Simulation summary

BEEF-vdW predicts that LaWN3 (space group Pmc21) has a heat of formation of -1.0 eV per atom. DFT-PBEsol gives Sc4AlC2Sb (space group P-6m2) a cell volume per atom of 17 Å³/atom. r2SCAN+D3(BJ) gives CdLa3O (space group Pm-3m) (remark: doubtful) a DOS near E_F (about ±0.2 eV) of 0.607 states/eV per atom. PET-OMAD-S (machine-learned potential) predicts that Al2B3N4As (space group Imm2) has a θ_D from elastic constants of 957.7 K. DFT-r2SCAN gives Mg3Cd3Se2Te4 (space group P3m1) ((0001)-plane biaxial strain: +1%) a computed lowest direct band-gap energy E_dir of 1.514 eV. DFT-PBEsol predicts that MgCaSe2 (space group R3m) has a Voigt–Reuss–Hill shear modulus of 5.69 GPa, an E_VRH of 16.27 GPa, a C11 of 51.19 GPa, a C12 of 30.97 GPa and a C13 of 30.36 GPa. DFT-r2SCAN gives Cr2Mn3Al (space group P4/mmm) ((001)-plane biaxial strain: -1.5%) a (001) out-of-plane strain of 1.017 %. optPBE-vdW predicts that CaZn3Al (space group I4mm) (lattice parameters set to SrZn3Al values) has a computed bandgap energy of 0.0 eV. HISS predicts that Ga4C3 (space group R-3m) (+1.6% biaxial strain in the (0001) plane) has a computed bandgap energy of 1.6 eV. DFT-HSE06 predicts that TaPd2 (space group Immm) ((100)-plane biaxial strain: -0.75%) has a DOS near E_F (about ±0.2 eV) of 0.442 states/eV per atom, an avg. Fermi velocity v_F of 5.931 10⁵ m/s, a strain energy of 0.840 meV atom⁻¹ and an average of the two in-plane principal stresses (tension taken as positive) of -1.423 GPa. DFT-HSE06 predicts that In4Al4PAs7 (space group R3m) has a heat of formation of -0.5 eV per atom. DFT-PBEsol gives beta-cristobalite SiO2 (space group I-42d) (+1.6% equibiaxial strain in (001), other strain components zero) a strain energy of 0.894 meV atom⁻¹ and an average of the two in-plane principal stresses (tension taken as positive) of 0.735 GPa. DFT-PBEsol gives B2 TiRu (uniaxially strained by -3% along [111]) (remark: without LO-TO splitting) a top zone-centre optical mode of 252 1/cm. DFT-PBEsol gives CaCu2Sn2 (space group C2/m) (uniaxially strained by -1% along [001]) (remark: without LO-TO splitting) a top zone-centre optical mode of 226 1/cm. rVV10 predicts that CGa4Cl6O (space group R3m) has a lowest zone-center optical phonon frequency (negative if imaginary) of -57.25 1/cm. r2SCAN+D3(BJ) predicts that LaHBrI (space group R3m) (lattice parameters set to LaFBrI values) has a lowest zone-center optical phonon frequency (negative if imaginary) of 78.42 1/cm.